Compound	Space group	System	Method	Remark	Result
quartz (SiO<sub>2</sub>)	#154	interstitial iron (Fe<sub>i</sub>), spin-polarized, total moment 3 μB at charge state -1 and 2 μB at charge state -2, not the lowest-energy structure but a metastable one at charge state -1	DFT-r2SCAN	such energies were too low in their lab check	vertical photoionization energy for electron emission from charge state -2 2.41 eV; photon energy of vertical emission on hole capture at charge -2, if radiative 4.20 eV
gaseous CoCl2(NMe3)	-	name: dichloro(trimethylamine)cobalt	ωB97X-D3(BJ)	-	smallest cobalt–chlorine internuclear separation (central atom to ligand) 2.156 Å; longest Co–Cl distance from the central atom to a ligand 2.172 Å; Co–N separation 2.080 Å; Cl–Co–Cl angle 146 degrees; minimum bond angle θ(Cl–Co–N) 104 degrees; largest chlorine–cobalt–nitrogen bond angle 110 degrees
amorphous In-Ga-Zn oxide (In:Ga:Zn = 2:3:1)	-	Ga atom (bonded to 4 O at 1.80 to 1.89 Å), defect-free, quenched sample 2	r2SCAN with semicore states	such values missed their lab check; a learned potential made the glass	C_Q (e²qQ/h) of ⁷¹Ga -16.7 MHz
gaseous GeH2F⁺	-	singlet, cation of: fluorogermyl radical	ωB97X-D3(BJ)	-	Ge Hirshfeld charge 0.97 e; Hirshfeld atomic charge of each H 0.07 e; F Hirshfeld charge -0.12 e
GaN	-	sodium on the gallium site (Na<sub>Ga</sub>), defects of charge -2 at 1 × 10²⁰ cm⁻³, no scattering by free electrons or holes	HSE06 (partly with r2SCAN force constants) + T-matrix and Boltzmann transport	the same calculation in r2SCAN missed its lab check on dopants that give free carriers; the defect's scattering is probably a little low	average inverse relaxation time for phonon-defect scattering at 1 THz (force-constant change ΔK only) 0.11 ns⁻¹; average inverse relaxation time for phonon-defect scattering at 1.5 THz (force-constant change ΔK only) 0.60 ns⁻¹; average inverse relaxation time for phonon-defect scattering at 2 THz (force-constant change ΔK only) 2.2 ns⁻¹; average inverse relaxation time for phonon-defect scattering at 3 THz (force-constant change ΔK only) 38 ns⁻¹; average inverse relaxation time for phonon-defect scattering at 4 THz (force-constant change ΔK only) 96 ns⁻¹; average inverse relaxation time for phonon-defect scattering at 6 THz (force-constant change ΔK only) 60 ns⁻¹
gas-phase reaction PH2(OiPr) → PH2(OH) + propene	-	-	r2SCAN-D4//PBE0-D3(BJ)	not checked against measurements	enthalpy of activation, ΔH‡, at T = 298 K for one step 211.8 kJ mol⁻¹
bulk GaAs (F-43m) in which 3.7% of the gallium sites are occupied by magnesium (impurity density 8.1×10²⁰ cm⁻³)	-	neutral dopants on a regular lattice, r2SCAN cell of the dopant-free crystal, SOC off	LAK on r2SCAN geometries	not checked against measurements	doped-to-undoped band velocity ratio at the Fermi surface, corrected for supercell band folding 0.94; spectral weight retained by the unfolded band at E<sub>F</sub> 93 %; site-projected band weight on Mg (Fermi surface) 0.9 %; site-projected band weight at the Fermi surface (replaced atom, before doping) 1.1 %
amorphous In-Ga-Zn oxide (In:Ga:Zn = 2:1:1)	-	O atom (bonded to 2 In and 1 Zn at 2.06 to 2.18 Å), defect-free, quenched sample 2	HSE06 on r2SCAN geometries	such values missed their lab check; a learned potential made the glass	oxygen-17 quadrupolar coupling C_Q 2.26 MHz
bimolecular gas-phase abstraction step H + SiH<sub>2</sub>I<sub>2</sub> → SiHI<sub>2</sub> + H<sub>2</sub>	-	-	PW6B95-D3(BJ)//ωB97X-D3(BJ)	the same calculation in ωB97M-V missed its lab check on activation energies	activation enthalpy at 298 K relative to the separated reactants on the doublet surface 0.7 kJ mol⁻¹
atomic H on the Mo(110) surface	-	the most weakly bound atom of an adsorbed layer of 14.3 H atoms/nm² (8 per cell), with the others left on the surface, most stable site	rev-vdW-DF2	-	smallest of the three hydrogen vibration frequencies in the rigid-lattice approximation 797 cm-1; middle of the three vibrational frequencies of H (host atoms fixed) 823 cm-1; frequency ν of the stiffest of the three localized H modes with the host held fixed 1240 cm-1
gas-phase reaction Hf(CH3)2Cp2 + cyclo[CH2SiH2CH2SiH2] → Hf(CH2SiH2CH2SiH2(cyclo[CHCHCHCHCH]))(CH3)2Cp	-	second reactant: a molecular model of a carbosilane ring of two Si; surface modeled: a low-k organosilicate	ωB97M-V//ωB97X-D3(BJ)	another of the model's groups binds in the highest saddle, which may lie too low	κ<sub>Eckart</sub> (highest TS, 100 °C) 1; κ<sub>Eckart</sub> (highest TS, 200 °C) 1; κ<sub>Eckart</sub> (highest TS, 300 °C) 1; κ<sub>Eckart</sub> (highest TS, 400 °C) 1
am-Ga<sub>2</sub>O<sub>3</sub>	-	Ga atom (bonded to 5 O at 1.84 to 2.28 Å), undefected host, quenched structure no. 1	r2SCAN with semicore states	such values missed their lab check; a learned potential made the glass; the sign means little, as η is near 1	C_Q (e²qQ/h) of ⁷¹Ga -23.3 MHz
gas-phase conversion of Al(CH<sub>3</sub>)<sub>3</sub> to Al(SiCl<sub>3</sub>)(CH<sub>3</sub>)<sub>2</sub> via silylation by SiHCl<sub>3</sub> with release of CH<sub>4</sub>	-	-	PBE0-D3(BJ)//ωB97X-D3(BJ)	not checked against measurements	enthalpy change from reactants to products at 298 K -26.8 kJ mol⁻¹
reactant complex of the gas-phase abstraction Ru(C2H5)Cp(CO)2 + NH2 → Ru(C2H4)Cp(CO)2 + NH3	-	S = 1/2	PW6B95-D3(BJ)//ωB97X-D3(BJ)	not checked against measurements	enthalpy change from the free reactants at 298 K -9.7 kJ mol⁻¹
bare AlN(10-10)	-	C atom (in C2H6N; bonded to 3 H and N; C-N 1.44 Å) of the adsorbed product of the step Hf(NMe2)4 → Hf(NMe2)3* + NMe2*, coverage 1.08 per nm²	r2SCAN+rVV10	the product may have lower forms	smallest bond length d(C–H) 1.09 Å; max. C-H bond distance 1.14 Å; z coordinate relative to the highest non-hydrogen atom of the slab without adsorbate 2.3 Å
the gas-phase ion-pair formation e⁻ + GaCl(OH) → Ga(OH)⁺ + Cl⁻ + e⁻	-	-	ωB97M-V//ωB97X-D3(BJ)	not checked against measurements	E<sub>th</sub> (thermochemical, 0 K) 8.12 eV